DFT results

At the r2SCAN+rVV10 level, P_O (site 7 of 7) in triclinic CsHS2O7 (P-1) (1 out of 28) shows a total spin magnetic moment of the cell of 1 μ_B and a largest local spin magnetic moment μ_spin of 0.443 μ_B. At the DFT-r2SCAN level, Cl_Br in a sheet of Cu2MoBr6 (1 out of 24) shows a total spin magnetic moment of the cell of 8 μ_B and a largest local spin magnetic moment μ_spin of 2.075 μ_B. At the DFT-r2SCAN level, Br substituting for N in InN (F-43m) (1 in 16) (remark: doubtful: the moment doesn't fit the electron count, so bands are partly filled on this k-mesh) shows a total spin magnetic moment of the cell of 0.573 μ_B and a largest local spin magnetic moment μ_spin of 0.022 μ_B. At the SCAN+rVV10 level, v_K⁰ in tetragonal RbKCaH4 (I4mm) (35 atoms per supercell) shows a total spin magnetic moment of the cell of 1 μ_B and a largest local spin magnetic moment μ_spin of 0.080 μ_B. According to TM, Mn_Mg (6-fold site) in orthorhombic Mg2SiO4 (Cmc2_1) (1 out of 12) has a total spin magnetic moment of the cell of 5 μ_B and a largest local spin magnetic moment μ_spin of 4.410 μ_B. At the DFT-PBEsol level, v_O⁰ (site 2 of 4) in monoclinic ZnTiNb2O8 (P2) (24 atoms per supercell) shows a total spin magnetic moment of the cell of 2 μ_B and a largest local spin magnetic moment μ_spin of 0.319 μ_B. At the DFT-r2SCAN level, As_Mg (6-fold site) in ordered inverse spinel Mg2TiO4 (1 out of 8) shows a total spin magnetic moment of the cell of 1 μ_B and a largest local spin magnetic moment μ_spin of 0.627 μ_B. According to DFT-HSE06, v_Co⁰ in rhombohedral InCoF6 (R-3) (32 atoms per supercell) has a total spin magnetic moment of the cell of 15 μ_B and a largest local spin magnetic moment μ_spin of 3.555 μ_B. At the DFT-PBEsol level, v_O⁰ (next to 4 Nb) in trigonal Nb6Mn3O11 (P-3m1) (40 atoms per supercell) (remark: not the ground state; doubtful: the moment doesn't fit the electron count, so bands are partly filled on this k-mesh) shows a total spin magnetic moment of the cell of 29.19 μ_B and a largest local spin magnetic moment μ_spin of 4.131 μ_B. At the mTASK level, Sb_Si in ilmenite-type ZnSiO3 (R-3) (1 out of 8) shows a total spin magnetic moment of the cell of 1 μ_B and a largest local spin magnetic moment μ_spin of 0.292 μ_B. At the r2SCAN+D3(BJ) level, v_Ca⁰ in tetragonal CaSO4 (I4_1/a) (24 atoms per supercell) shows a total spin magnetic moment of the cell of 2 μ_B and a largest local spin magnetic moment μ_spin of 0.200 μ_B. According to DFT-r2SCAN, v_Cd⁰ in monoclinic Rb2Cd2OSe2 (C2/m) (28 atoms per supercell) (remark: doubtful: the moment doesn't fit the electron count, so bands are partly filled on this k-mesh) has a total spin magnetic moment of the cell of 1.328 μ_B and a largest local spin magnetic moment μ_spin of 0.780 μ_B.